{"formula": "tetragonal Hf2KLaO6", "sg": "#123", "case": "lattice parameters set to KLaTi2O6 values", "xc": "PBEsol", "elastic stiffness constant C33 [GPa]": 678.9, "elastic stiffness constant C44 [GPa]": 58.77, "Voigt-Reuss-Hill Poisson ratio ν_VRH": 0.347, "vL (polycrystal) [km/s]": 7.202, "transverse wave speed cT in a polycrystalline solid [km/s]": 3.485, "Debye temperature (elastic) [K]": 512.4}
{"formula": "rhombohedral Cl3GeH4N", "sg": "#146", "xc": "rev-vdW-DF2", "elastic stiffness constant C33 [GPa]": 8.83, "elastic stiffness constant C44 [GPa]": 10.08, "Voigt-Reuss-Hill Poisson ratio ν_VRH": 0.246}
{"formula": "rhombohedral Al3Ni3Si", "sg": "#166", "xc": "HSE06", "elastic stiffness constant C33 [GPa]": 287.4, "elastic stiffness constant C44 [GPa]": 79.58, "Voigt-Reuss-Hill Poisson ratio ν_VRH": 0.269, "vL (polycrystal) [km/s]": 7.192, "transverse wave speed cT in a polycrystalline solid [km/s]": 4.043, "Debye temperature (elastic) [K]": 573.6}
{"formula": "rhombohedral Bi2NaO6Sc", "sg": "#146", "xc": "PBEsol", "elastic stiffness constant C33 [GPa]": 126.9, "elastic stiffness constant C44 [GPa]": 49.07, "Voigt-Reuss-Hill Poisson ratio ν_VRH": 0.304, "vL (polycrystal) [km/s]": 4.904, "transverse wave speed cT in a polycrystalline solid [km/s]": 2.604, "Debye temperature (elastic) [K]": 359.0}
{"formula": "SrPbF6", "sg": "R-3", "xc": "r²SCAN", "elastic stiffness constant C33 [GPa]": 132.8, "elastic stiffness constant C44 [GPa]": 13.53, "vL (polycrystal) [km/s]": 3.624, "transverse wave speed cT in a polycrystalline solid [km/s]": 1.925, "Debye temperature (elastic) [K]": 268.9}
{"formula": "Sc4PtNi2In", "sg": "R-3m", "xc": "PBEsol", "elastic stiffness constant C33 [GPa]": 176.6, "elastic stiffness constant C44 [GPa]": 28.52, "Voigt-Reuss-Hill Poisson ratio ν_VRH": 0.358, "vL (polycrystal) [km/s]": 4.700, "transverse wave speed cT in a polycrystalline solid [km/s]": 2.208, "Debye temperature (elastic) [K]": 285.2}
{"formula": "hexagonal Mg5Na", "sg": "#191", "xc": "HSE06", "elastic stiffness constant C33 [GPa]": 69.60, "elastic stiffness constant C44 [GPa]": 17.54, "Voigt-Reuss-Hill Poisson ratio ν_VRH": 0.201, "vL (polycrystal) [km/s]": 5.947, "transverse wave speed cT in a polycrystalline solid [km/s]": 3.639, "Debye temperature (elastic) [K]": 398.3}
{"formula": "tetragonal Ga6PtSr", "sg": "#123", "xc": "PBEsol", "elastic stiffness constant C33 [GPa]": 127.8, "elastic stiffness constant C44 [GPa]": 34.59, "Voigt-Reuss-Hill Poisson ratio ν_VRH": 0.313, "vL (polycrystal) [km/s]": 3.997, "transverse wave speed cT in a polycrystalline solid [km/s]": 2.087, "Debye temperature (elastic) [K]": 259.8}